β-Si3N4(0001) with 6.0 OH and 6.0 NH per nm², reaction O-H* + MoO2Cl2 → O-MoO2Cl* + HCl at a full inhibitor layer of (dimethylamino)trimethylsilane (bound by SiMe3(NMe2) + H* → SiC3H9* + C2H7N; 2.0 per nm²), 1.50 nm² cell, gas at 10 Pa
functional: transition-state theory on optB88-vdW//r2SCAN+rVV10
remark: not checked against measurements; from a constrained structure, not a true saddle; the slab has a lower form; with estimated vibrations
log10 of the net rate per site in s⁻¹, ignoring competing reactions (250 °C): -7.8
log10 of the net rate per site in s⁻¹, ignoring competing reactions (400 °C): -6.1
log10 of the net rate per site in s⁻¹, ignoring competing reactions (550 °C): -5.0

amorphous SiO2 with 4.1 OH per nm², reaction O-H* + HfCp(NMe2)3 → O-Hf(C5H5)(NMe2)2* + HNMe2 (HfCp(NMe2)3 = (cyclopentadienyl)tris(dimethylamido)hafnium) at a full inhibitor layer of methanesulfonic acid (bound by MeSO3H + OH* → CH3SO3* + H2O; 3.4 per nm²), 1.45 nm² cell, gas at 10 Pa
functional: transition-state theory on rev-vdW-DF2//r2SCAN+rVV10
remark: not checked against measurements; a spectator ligand has slipped on or left its metal; from a constrained structure, not a true saddle; one patch of a glass that a learned potential made; the slab has a lower form; with estimated vibrations
log10 of the net rate per site in s⁻¹, ignoring competing reactions (150 °C): -28.2
log10 of the net rate per site in s⁻¹, ignoring competing reactions (250 °C): -23.7
log10 of the net rate per site in s⁻¹, ignoring competing reactions (350 °C): -20.7

bare W(110), reaction [C5H14NSi]* + AlEt3 → Et* + [C5H14NSi]AlEt2* (AlEt3 = triethylaluminium) at a full inhibitor layer of (dimethylamino)trimethylsilane (bound by SiMe3(NMe2) → SiC5H14N* + ½ H2; 2.0 per nm²), 1.48 nm² cell, gas at 10 Pa
functional: transition-state theory on rev-vdW-DF2//r2SCAN+rVV10
remark: not checked against measurements; the product can fall back, so it assumes a further step that takes 1 s; with estimated vibrations
log10 of the net rate per site in s⁻¹, ignoring competing reactions (150 °C): -19.7
log10 of the net rate per site in s⁻¹, ignoring competing reactions (250 °C): -18.0
log10 of the net rate per site in s⁻¹, ignoring competing reactions (350 °C): -17.6

bare Mo(110) slab, reaction ZnEt2 → ZnC2H5* + C2H5* (ZnEt2 = diethylzinc), lateral cell area 1.12 nm², under 10 Pa of gas
functional: transition-state theory on rev-vdW-DF2//r2SCAN+rVV10
remark: this method missed its lab check on sticking probabilities; from a constrained structure, not a true saddle; with estimated vibrations
log10 of the net rate per site in s⁻¹, ignoring competing reactions (150 °C): -10.7
log10 of the net rate per site in s⁻¹, ignoring competing reactions (250 °C): -6.2
log10 of the net rate per site in s⁻¹, ignoring competing reactions (350 °C): -3.4
log10 of the net rate per site in s⁻¹, ignoring competing reactions (450 °C): -2.5

bare Cu(111), reaction [C4H9S]* + Hf(NEtMe)4 → NEtMe* + [C4H9S]Hf(NEtMe)3* (Hf(NEtMe)4 = tetrakis(ethylmethylamido)hafnium) at a full inhibitor layer of butanethiol (bound by BuSH → C4H9S* + ½ H2; 6.1 per nm²), less one molecule per cell,, 1.48 nm² cell, gas at 10 Pa
functional: transition-state theory on optB88-vdW//r2SCAN+rVV10
remark: not checked against measurements; a higher saddle may lie on the way; a product has no bond to the surface, and might desorb; a surface atom is drawn up, over an unknown barrier; an inhibitor lifts off the surface, over an unknown barrier; an unconfirmed saddle; the product can fall back, so it assumes a further step that takes 1 s; the separated products may be too high; with estimated vibrations
log10 of the net rate per site in s⁻¹, ignoring competing reactions (150 °C): -27.5
log10 of the net rate per site in s⁻¹, ignoring competing reactions (250 °C): -25.4
log10 of the net rate per site in s⁻¹, ignoring competing reactions (350 °C): -24.0

bare TiN(100) slab, reaction RuCp2 → C10H9Ru* + H* (by C-H scission, on the surface's metal atoms; RuCp2 = bis(cyclopentadienyl)ruthenium) at a full inhibitor layer of ethanol (bound by EtOH → C2H5O* + ½ H2; 6.7 per nm²), lateral cell area 1.78 nm², under 10 Pa of gas
functional: transition-state theory on optB88-vdW//r2SCAN+rVV10
remark: not checked against measurements; from a constrained structure, not a true saddle; the final products' energy is unknown; with estimated vibrations
log10 of the net rate per site in s⁻¹, ignoring competing reactions (150 °C): -32.0
log10 of the net rate per site in s⁻¹, ignoring competing reactions (250 °C): -25.8
log10 of the net rate per site in s⁻¹, ignoring competing reactions (350 °C): -21.6

H/Si(110) (1 H on each first-layer Si), reaction Si-H* + SiHCl3 → Si-Cl* + SiH2Cl2, lateral cell area 1.25 nm², under 10 Pa of gas
functional: transition-state theory on ωB97M-V//r2SCAN+rVV10
remark: r2SCAN+rVV10 missed its lab check on sticking probabilities
log10 of the net rate per site in s⁻¹, ignoring competing reactions (150 °C): -21.7
log10 of the net rate per site in s⁻¹, ignoring competing reactions (250 °C): -17.5
log10 of the net rate per site in s⁻¹, ignoring competing reactions (350 °C): -14.7
log10 of the net rate per site in s⁻¹, ignoring competing reactions (450 °C): -12.6

bare C54 TiSi2(001) surface, reaction Mo(MeCp)(CO)2(NO) → Mo(MeCp)(CO)2* + NO* (Mo(MeCp)(CO)2(NO) = dicarbonyl(methylcyclopentadienyl)(nitrosyl)molybdenum), lateral cell area 1.57 nm², under 10 Pa of gas
functional: transition-state theory on rev-vdW-DF2//r2SCAN+rVV10
remark: this method missed its lab check on sticking probabilities; from a constrained structure, not a true saddle; the adsorbed molecule has a nearly broken bond; the slab has a lower form; with estimated vibrations
log10 of the net rate per site in s⁻¹, ignoring competing reactions (150 °C): 4.2
log10 of the net rate per site in s⁻¹, ignoring competing reactions (250 °C): 4.2
log10 of the net rate per site in s⁻¹, ignoring competing reactions (350 °C): 4.1
log10 of the net rate per site in s⁻¹, ignoring competing reactions (450 °C): 4.0

OH-terminated a-MoO3 (4.1 OH/nm²) as a model for molybdenum native oxide, reaction [C2H5O]* + MoCl5 → Cl* + [C2H5O]MoCl4 at a full inhibitor layer of ethanol (bound by EtOH + OH* → C2H5O* + H2O; 3.4 per nm²), lateral cell area 1.46 nm², under 10 Pa of gas
functional: transition-state theory on r2SCAN+rVV10
remark: not checked against measurements; from a constrained structure, not a true saddle; in the adsorbed product the ligand only bridges to the surface; one patch of a glass that a learned potential made; the products lie above the transition state; with estimated vibrations
log10 of the net rate per site in s⁻¹, ignoring competing reactions (250 °C): 4.1
log10 of the net rate per site in s⁻¹, ignoring competing reactions (400 °C): 4.0
log10 of the net rate per site in s⁻¹, ignoring competing reactions (550 °C): 3.7

bare Ru(0001) slab, reaction BuSH → C4H9S* + H* (by C-H scission; BuSH = butanethiol), lateral cell area 1.01 nm², under 10 Pa of gas
functional: transition-state theory on rev-vdW-DF2//r2SCAN+rVV10
remark: this method missed its lab check on sticking probabilities; assumes that the H is carried off; with estimated vibrations
log10 of the net rate per site in s⁻¹, ignoring competing reactions (150 °C): 4.4
log10 of the net rate per site in s⁻¹, ignoring competing reactions (250 °C): 4.4
log10 of the net rate per site in s⁻¹, ignoring competing reactions (350 °C): 4.3
log10 of the net rate per site in s⁻¹, ignoring competing reactions (450 °C): 4.3

amorphous Al2O3 surface bearing 7.2 OH groups per nm², reaction Mo(CO)6 → Mo(CO)5* + CO at a full inhibitor layer of (dimethylamino)dimethyl(octyl)silane (bound by SiMe2(nOct)(NMe2) + H* → SiC10H23* + C2H7N; 2.7 per nm²), lateral cell area 1.11 nm², under 10 Pa of gas
functional: transition-state theory on ωB97M-V//r2SCAN+rVV10
remark: not checked against measurements; from a constrained structure, not a true saddle; one patch of a glass that a learned potential made; the final products' energy is unknown; the slab has a lower form; with estimated vibrations
log10 of the net rate per site in s⁻¹, ignoring competing reactions (150 °C): -69.3
log10 of the net rate per site in s⁻¹, ignoring competing reactions (250 °C): -56.1
log10 of the net rate per site in s⁻¹, ignoring competing reactions (350 °C): -47.1

AlN(0001) with θ(NH2) = 0.75 and θ(NH3) = 0.25 per top-layer Al atom, reaction N-H* + MoCp2H2 → N-MoH(C5H5)2* + H2 (MoCp2H2 = bis(cyclopentadienyl)dihydridomolybdenum), lateral cell area 1.00 nm², under 10 Pa of gas
functional: transition-state theory on HSE06-D3(BJ)//r2SCAN+rVV10
remark: r2SCAN+rVV10 missed its lab check on sticking probabilities; a higher saddle may lie on the way; an upper limit; other bonds change too; the polar slab has an unscreened field; with estimated vibrations
log10 of the net rate per site in s⁻¹, ignoring competing reactions (150 °C): -37.2
log10 of the net rate per site in s⁻¹, ignoring competing reactions (250 °C): -30.2
log10 of the net rate per site in s⁻¹, ignoring competing reactions (350 °C): -25.4
log10 of the net rate per site in s⁻¹, ignoring competing reactions (450 °C): -21.9

hydroxylated monoclinic ZrO2(-111), with 4.5 bridging OH per nm², reaction O-H* + HfCp(NMe2)3 → O-Hf(NMe2)3* + CpH (HfCp(NMe2)3 = (cyclopentadienyl)tris(dimethylamido)hafnium), 1.33 nm² cell, gas at 10 Pa
functional: transition-state theory on r2SCAN+rVV10
remark: this method missed its lab check on sticking probabilities; a lower, reacted state exists; includes a rearrangement of the surface; other bonds change too; with estimated vibrations
log10 of the net rate per site in s⁻¹, ignoring competing reactions (150 °C): 2.1
log10 of the net rate per site in s⁻¹, ignoring competing reactions (250 °C): 0.6
log10 of the net rate per site in s⁻¹, ignoring competing reactions (350 °C): -0.4
log10 of the net rate per site in s⁻¹, ignoring competing reactions (450 °C): -1.2

Cu2O(100) with 5.6×10¹⁴ cm⁻² bridging OH (copper native oxide model), reaction [C2H3O2]* + Ru(EtCp)2 → EtCp* + [C2H3O2]Ru(EtCp)* (Ru(EtCp)2 = bis(ethylcyclopentadienyl)ruthenium) at a full inhibitor layer of acetic acid (bound by AcOH + OH* → C2H3O2* + H2O; 5.6 per nm²), less one molecule per cell,, lateral cell area 1.43 nm², under 10 Pa of gas
functional: transition-state theory on optB88-vdW//r2SCAN+rVV10
remark: not checked against measurements; from a constrained structure, not a true saddle; the constraint may raise the top; the product can fall back, so it assumes a further step that takes 1 s; with estimated vibrations
log10 of the net rate per site in s⁻¹, ignoring competing reactions (150 °C): -38.4
log10 of the net rate per site in s⁻¹, ignoring competing reactions (250 °C): -33.9
log10 of the net rate per site in s⁻¹, ignoring competing reactions (350 °C): -30.8

amorphous TiO2 surface bearing 4.1 OH groups per nm², reaction O-[C6H11]* + Ru(EtCp)2 → O-Ru(EtCp)* + [C6H11]EtCp (Ru(EtCp)2 = bis(ethylcyclopentadienyl)ruthenium) at a full inhibitor layer of 3-hexyne (bound by hexyne + H* → C6H11*; 2.7 per nm²), less one molecule per cell,, lateral cell area 1.46 nm², under 10 Pa of gas
functional: transition-state theory on r2SCAN+rVV10
remark: not checked against measurements; an unconfirmed saddle; one patch of a glass that a learned potential made; with estimated vibrations
log10 of the net rate per site in s⁻¹, ignoring competing reactions (150 °C): -19.0
log10 of the net rate per site in s⁻¹, ignoring competing reactions (250 °C): -15.1
log10 of the net rate per site in s⁻¹, ignoring competing reactions (350 °C): -12.5

amorphous HfO2 surface bearing 6.7 OH groups per nm², reaction O-H* + PCl3 → O-PCl2* + HCl, lateral cell area 1.19 nm², under 10 Pa of gas
functional: transition-state theory on ωB97M-V//r2SCAN+rVV10
remark: r2SCAN+rVV10 missed its lab check on sticking probabilities; one patch of a glass that a learned potential made; other bonds change too; the adsorbed product is no minimum; with estimated vibrations
log10 of the net rate per site in s⁻¹, ignoring competing reactions (150 °C): -0.1
log10 of the net rate per site in s⁻¹, ignoring competing reactions (250 °C): -0.3
log10 of the net rate per site in s⁻¹, ignoring competing reactions (350 °C): -0.5
log10 of the net rate per site in s⁻¹, ignoring competing reactions (450 °C): -0.6

amorphous Ta2O5 surface bearing 4.7 OH groups per nm², reaction C2H5O* → C2H4 + O* + H* at a full inhibitor layer of ethanol (bound by EtOH + OH* → C2H5O* + H2O; 4.7 per nm²), 1.27 nm² of surface per supercell
functional: transition-state theory on rev-vdW-DF2//r2SCAN+rVV10
remark: r2SCAN+rVV10 missed its lab check on layers' densities and losses; one patch of a glass that a learned potential made; the loss may only thin the layer; the slab has a lower form
log10 of the net rate per site in s⁻¹, ignoring competing reactions (150 °C): -8.9
log10 of the net rate per site in s⁻¹, ignoring competing reactions (250 °C): -4.8
log10 of the net rate per site in s⁻¹, ignoring competing reactions (350 °C): -2.0
log10 of the net rate per site in s⁻¹, ignoring competing reactions (450 °C): 0.1